Calculated properties

Within PBEsol, the band of the Si-H stretch of SiH bonded to three Si (4 modes per cell) at the reacting site after the step Si-H* + MoO2Cl2 → Si-MoO2Cl* + HCl on Si(110), with one H on each top Si atom (1.3 nm² cell) (remark: the product may have lower forms) is found to have a mean harmonic wavenumber weighted by IR intensity of 2099 cm-1.

The band of the C-C stretch of CH bonded to two C and Ru (the higher in wavenumber of 2 such; 2 modes per cell) at the reacting site after the step O-H* + RuCp2 → O-Ru(C5H5)* + CpH on SiO₂(101) (α-cristobalite, 4.9 single silanols/nm²) (1.6 nm² surface cell) was studied in r2SCAN+rVV10 (remark: such values missed their lab check in r2SCAN+rVV10; the product may have lower forms), where its mean harmonic wavenumber weighted by IR intensity equals 1370 cm-1 and its harmonic wavenumber after deuteration (H → D) equals 1343 cm-1.

Within rev-vdW-DF2, the band of the antisymmetric N-H stretch of weakly hydrogen-bonded NH2 bonded to Si (5 modes per cell) at the reacting site after the step N-H* + MoCl5 → N-MoCl4* + HCl on β-Si3N4(0001) with 6.0 NH2 and 6.0 NH per nm² (1.5 nm² cell) (remark: such values missed their lab check in r2SCAN+rVV10; the product may have lower forms) is found to have a mean harmonic wavenumber weighted by IR intensity of 3493 cm-1.

Within HSE06 at r2SCAN's lattice, Si on Hf's site next to Sn on Hf's site in monoclinic HfO2 [P21/c] (charge -2, C1 symmetry, local vibrational mode: the 3rd highest of 3) (remark: its lab check passed, but had no case like this; the structure may be metastable in r2SCAN; may lie within the host's longitudinal optical band) is found to have a harmonic frequency of 845 cm-1.